Computed values

Compound, Symmetry, Case, Functional, Calculated energy gap [eV]
ordered In₀.₅Ga₀.₅As₀.₅Sb₀.₅, R3m, "(0001) biaxial strain, ε∥ = +2%, ε⊥ = 0", DFT-r2SCAN, 0.0